First-principles data

amorphous GaZnO_x (Ga/Zn = 2/1), Ga atom (bonded to 4 O; 3.51 Å from the defect) at an O vacancy holding one H (charge -1; as H on metal; the missing O was bonded to 3 Ga; nearest metals Ga at 1.5 Å, Ga at 2.0 Å, Zn at 2.7 Å, Ga at 2.8 Å and Zn at 3.4 Å) by r2SCAN (remark: not checked against measurements; a learned potential made the glass; metals trap two of the electrons; without the cell's charged background, about 0.2 eV higher per unit of positive charge; with the core hole its sign may differ) → Ga 1s BE shift (initial state only) vs. mean Ga BE of the defect-free film 0.18 eV, initial-state contribution to the Ga 1s binding energy shift, referenced to the same atom with no defect present 0.09 eV